Simulation summary

When the (010) face of orthorhombic Cs<sub>2</sub>ZrAs<sub>2</sub> (Ibam) is calculated with r2SCAN, the ionization energy is 2.31 eV.
We ran HSE06 on Mg8MnIn7F40 (C2) and found that its computed band gap is 4.54 eV.
When orthorhombic MgCd<sub>2</sub>Se<sub>2</sub>S (Cmc2<sub>1</sub>) is calculated with an optimally tuned hybrid (PBE-based, with a spin-orbit correction), the computed excess of the least direct gap over the band gap, by the optimally tuned hybrid is 0.00 eV.
When tetragonal MgGeTeO<sub>6</sub> (P4<sub>2</sub>nm) is calculated with r²SCAN+rVV10, the net magnetic moment is 0.00 μB/atom.
When TmNi₄Ge (Cmmm) is calculated with r2SCAN (remark: 4f moments left out), the net magnetic moment is 0.00 μB/atom.
When the (01-1) face of triclinic K<sub>2</sub>PbO<sub>2</sub> (potassium plumbite) (P-1) is calculated with HSE06, as a correction to r²SCAN+rVV10, the ionisation energy by HSE06 at the most stable face is 3.93 eV and the electron affinity by HSE06 is 1.19 eV.
We ran r2SCAN on tetragonal Ba<sub>2</sub>ThS<sub>6</sub> (P4<sub>2</sub>/nmc) and found that its density is 4.71 g/cm³, its energy above competing phases is -9 meV/atom and its cohesive energy is 5.01 eV/atom.
When the (02-21) face of rhombohedral Fe<sub>3</sub>GaN (R-3m) is calculated with r2SCAN, the surface energy is 1.50 J/m2.
When HfMoO4 (C2/m) is calculated with r²SCAN+U, the free energy of adsorbed OH is -0.29 eV and the free energy of the step from OH to O is 0.38 eV.
When Fe4Ni5 (I4/mmm) is calculated with r2SCAN, the formation energy is -0.09 eV/atom.
We ran r2SCAN on hexagonal ordered Hg<sub>0.25</sub>Cd<sub>0.75</sub> (P6<sub>3</sub>/mmc) and found that its shear modulus is 12 GPa and its Young's modulus is 32 GPa.
When P in dilute solid solution in bcc molybdenum is calculated with r2SCAN, the heat of solution of P on Mo's site is -0.05 eV, the heat of solution of P on Mo's site at saturation is 1.38 eV and the change of volume by one atom of P on Mo's site is -4.6 Å³.